| Formula | Space group | System | measured | Method | Remark | Result |
|---|---|---|---|---|---|---|
| La2PtSi6 | Amm2 | -2.4% biaxial strain parallel to (001) | - | DFT-PBE | - | density of electronic states g(E) within roughly 0.2 eV on either side of the Fermi level 0.344 states/eV per atom |
| WPBr | P-6m2 | on the lattice of WPCl | - | DFT (LDA) | - | density of electronic states g(E) within roughly 0.2 eV on either side of the Fermi level 0.746 states/eV per atom |
| SrCaScIrO6 | F-43m | - | - | DFT-PBE | - | density of electronic states g(E) within roughly 0.2 eV on either side of the Fermi level 0.555 states/eV per atom; highest spin moment of any atom 0.001 μ_B |
| CaIn2Sn | P4/mmm | - | - | DFT-PBEsol | - | density of electronic states g(E) within roughly 0.2 eV on either side of the Fermi level 0.474 states/eV per atom |
| Sn2S2SeTe | P3m1 | -1% biaxial strain parallel to (0001) | - | r2SCAN+rVV10 | - | density of electronic states g(E) within roughly 0.2 eV on either side of the Fermi level 0.216 states/eV per atom |
| TiIrSi4 | Amm2 | - | - | DFT-PBEsol | - | density of electronic states g(E) within roughly 0.2 eV on either side of the Fermi level 0.500 states/eV per atom |
| ZrCo2 | Fd-3m | - | - | DFT-r2SCAN | - | density of electronic states g(E) within roughly 0.2 eV on either side of the Fermi level 1.209 states/eV per atom |
| Hf2Ti2CN3 | R-3m | - | - | optB88-vdW | - | density of electronic states g(E) within roughly 0.2 eV on either side of the Fermi level 0.319 states/eV per atom |
| V3NbC4 | P4/mmm | lattice parameters set to Ta3NbC4 values | - | rev-vdW-DF2 | - | density of electronic states g(E) within roughly 0.2 eV on either side of the Fermi level 0.656 states/eV per atom |
| Zr3Ag3Au2 | Pmm2 | - | - | DFT-PBEsol | - | density of electronic states g(E) within roughly 0.2 eV on either side of the Fermi level 0.595 states/eV per atom |
| MoReSe3S | - | 2D sheet, uniaxial ε = -1.2% along the shortest lattice translation | - | DFT-PBEsol | - | density of electronic states g(E) within roughly 0.2 eV on either side of the Fermi level 0.418 states/eV per atom; elastic strain energy 1.403 meV per atom; uniaxial membrane stress (negative in compression) -1.377 N/m |
| L12 FeNi3 | Pm-3m | - | ordered moment 3.1 μB (single crystal, for Fe, 300 K, atomically ordered, neutron scattering) | DFT (LDA) | - | density of electronic states g(E) within roughly 0.2 eV on either side of the Fermi level 0.754 states/eV per atom; spin polarization near the Fermi level -58.92 %; highest spin moment of any atom 2.748 μ_B |
| In2PSb | R3m | pressure: 2 GPa | - | DFT-r2SCAN | - | density of electronic states g(E) within roughly 0.2 eV on either side of the Fermi level 0.020 states/eV per atom |
| Pt | Fm-3m | - | shear modulus 64 GPa (approximate, sample dependent), Young's modulus 168 GPa (isotropic), C11 346.7 GPa (cubic, single crystal), C12 251 GPa (fcc) | DFT-PBEsol | - | density of electronic states g(E) within roughly 0.2 eV on either side of the Fermi level 1.768 states/eV per atom; average Fermi velocity 4.291 10⁵ m/s; modulus of rigidity (Hill average) 69.67 GPa; Hill Young's modulus E_H 193.2 GPa; elastic stiffness coefficient c11 350.4 GPa; elastic stiffness coefficient c12 250.3 GPa |
| RuCoIrSi6 | P3m1 | - | - | DFT-PBEsol | - | density of electronic states g(E) within roughly 0.2 eV on either side of the Fermi level 0.377 states/eV per atom |
| Nb | Fm-3m | - | - | DFT-PBEsol | doubtful | density of electronic states g(E) within roughly 0.2 eV on either side of the Fermi level 1.504 states/eV per atom |